Simulation summary

Within PBEsol, BaSrMo₂O₆ (P4/mmm) (-1% biaxial strain in the (110) plane) (remark: doubtful) is found to have an electronic density of states near the Fermi level (within about 0.2 eV) of 0.350 states/eV per atom and a total energy per atom referenced to zero strain of 3.046 meV atom⁻¹.